First-principles data

With Stillinger-Weber (force field), we obtain for CdSe in P63mc an atomic volume of 28 Å3/atom.